Simulation summary

Crystal; Symmetry; Theory; Remark; Result
Sr3Hf2VO9; C2/m; r²SCAN+U; -; "hole mass along an axis tilted 17° from [10−1] 3.3 m0; b-axis hole effective mass 3.8 m0"
RbTl2PuI6; R3; r²SCAN+U; -; "Pu–I nearest-neighbor distance 3.12 Å; Tl–I nearest-neighbor distance 3.47 Å; Rb–I nearest-neighbor distance 3.60 Å"
Ca4IrPt; C2/c; DFT-r2SCAN; -; theoretical density 5.68 g/cc
Hf3Co4Zn; R-3m; DFT-r2SCAN; -; "CIELAB lightness L* 75; CIELAB a* (+ red, − green) -1; CIE 1976 b* coordinate -1; metric chroma C*ab 1"
K2ZnMnCl6; R-3; DFT-HSE06; -; calculated minimum direct band gap 3.80 eV
SmTbO2Se; P3m1; DFT-HSE06; 4f levels left out; calculated minimum direct band gap 3.45 eV
PbSn3Cl8; Pm-3m; r²SCAN+rVV10; -; "E_hull 63 meV/atom; cohesive energy 3.22 eV atom⁻¹; theoretical density 4.29 g/cc; formation energy E_f calculated with spin–orbit coupling (SOC) -1.180 eV atom⁻¹"
TaNi14In; P4/mmm; DFT-r2SCAN; -; total ms (with SOC) 6.65 μB per formula unit
Zr3NiPd2Zn3; P-62m; DFT-r2SCAN; -; "average Bader volume of Zr 14.4 Å^3; average Bader volume of Ni 15.7 Å^3; average Bader volume of Pd 22.2 Å^3; average Bader volume of Zn 15.6 Å^3"
MgCr2S4; P-3m1; r²SCAN+rVV10; -; "elastic modulus c11 162 GPa; elastic modulus c12 43.7 GPa; elastic modulus c13 20.5 GPa; elastic modulus c33 60.2 GPa; elastic modulus c44 23.3 GPa; elastic modulus c14 4.9 GPa"
NiAuBi; F-43m; DFT-r2SCAN; -; "imaginary dielectric function ε2 (interband only) at 3 eV 14; imaginary dielectric function ε2 (interband only) at 5 eV 6.0"
Hf2CrRh; P4/mmm; DFT-r2SCAN; -; interband ε2 averaged over 800–2500 nm 41